Calculated properties

r²SCAN run on indium phosphide (F-43m), [111] tensile test at a constant confining pressure of 8 GPa, other stresses relaxed, stress and strain measured from the hydrostatically compressed state finished: strain perpendicular to both the pulling direction and [1-10] at 27.5% axial extension = -5.0 %, strain perpendicular to both the pulling direction and [1-10] at 30% axial extension = -3.9 %
RPBE//rev-vdW-DF2 run on HI(a) → H(a) + I(a) on the (111) face of rhodium precovered with iodine at 6.0 atoms/nm², slab cell with a surface area of 1.01 nm² (remark: the saddle is mainly another motion than the bond's breaking) finished: Ea of the reverse step, with the products adsorbed apart as the reference = 1.09 eV
PBE0-D3(BJ)//ωB97X-D3(BJ) run on polar dissociation of an isolated Ga(O)H molecule to GaO⁺ and H⁻ by electron impact (remark: not checked against measurements) finished: thermodynamic threshold energy at 0 K = 12.04 eV
r2SCAN on r2SCAN+rVV10 geometries run on OH-terminated α-cristobalite SiO2(101) bearing 4.9 single Si–OH groups per square nanometer, C atom (in C13H17HfO4; bonded to O and 3 C) of the adsorbed product of the step O-Hf(MeCp)2(OMe)* + O3 → O-Hf(MeCp)(OMe)(MeCpO3)* (earlier: Hf(MeCp)2Me(OMe) binds at O-H and loses Me as CH4), adsorbed at a surface density of 0.61 × 10¹⁴ per cm² (remark: the product may have lower forms) finished: C Bader charge (ground state) = 0.41 e, Bader charge on C in the core-hole state, including the charge of the hole = -0.59 e, screening electrons gained by the adsorbate with the core hole (Bader count, which overstates charge transfer) = 0.08
one-shot HSE06 on r2SCAN+rVV10 orbitals and geometries run on a free-standing (111) film of 5 cation layers cut from monoclinic (P21/c) Hf0.5Zr0.5O2, Hf and Zr in alternate planes, with 3 H2O taken up on each face per 49 Å² cell (remark: this method missed its lab check; sensitive to the arrangement of H; the k-mesh can miss a band edge) finished: ionisation energy from the bulk band edge (face with the higher vacuum level) = 7.46 eV, depth of the bulk valence band maximum below the lower of the two surface vacuum levels = 7.41 eV
r2SCAN with a full core hole run on non-crystalline In-Zn oxide of metal composition In:Zn = 1:3, O atom (neighbours Zn at 1.96 Å (which has 4 O), Zn at 1.98 Å (4 O), In at 2.06 Å (5 O), Zn at 2.34 Å (5 O)), defect-free, melt-quenched sample 4, broadened by 1 eV, energy scale aligned to the experimental peak of ZnO (remark: not checked against measurements; a learned potential made the glass) finished: maximum cross-section σ_max of the 1st of 3 O K-edge absorption peaks = 1.26 Mb, O K-edge XAS peak cross-section (peak 2 of 3) = 0.53 Mb, peak absorption cross section σ_peak at the oxygen K edge (3rd peak out of 3) = 0.44 Mb
r²SCAN run on tetragonal (P42/nmc) HfO2:Ca with Ca at a cation-site fraction of 3.12% and compensating V_O at an O-site fraction of 1.56%, polar-phase (001) in-plane lattice, ε∥ = 0%, this phase in its lowest-energy epitaxial orientation, single quasirandom Hf31CaO63 supercell (remark: not checked against measurements; the tetragonal cell has distorted in this method) finished: theoretical VBM–CBM gap (counting any defect levels) = 4.83 eV
CCSD(T)//PBE0-D3(BJ) run on gas-phase reaction La(OtBu)3 → La(OH)(OtBu)2 + Me2C=CH2 (remark: not checked against measurements) finished: ΔH‡ (298 K), one step = 273.7 kJ mol⁻¹